Simulation summary

GdFeO3-type YVO3, bands: r2scan; constrained RPA (on r2SCAN's bands without spin); constrained-RPA on-site interaction U for the frontier d manifold: 3.6 eV; J_H (cRPA, frontier d bands): 0.42 eV; correlation strength U/W of the frontier d bands from constrained RPA: 2.20; energy needed to transfer an electron from one ion to another, normalized by its orbitals' broadening from hopping: 1.74
triclinic AgHg3Cl8 (space group P-1, triclinic), bands: r2scan; constrained RPA (on r2SCAN's bands without spin); constrained-RPA on-site interaction U for the frontier d manifold: 2.3 eV; correlation strength U/W of the frontier d bands from constrained RPA: 4.84; energy needed to transfer an electron from one ion to another, normalized by its orbitals' broadening from hopping: 5.09
tetragonal Cs2V5O13 (space group I4mm, tetragonal), bands: r2scan; constrained RPA (on r2SCAN's bands without spin); constrained-RPA on-site interaction U for the frontier d manifold: 1.9 eV; correlation strength U/W of the frontier d bands from constrained RPA: 3.28; energy needed to transfer an electron from one ion to another, normalized by its orbitals' broadening from hopping: 3.38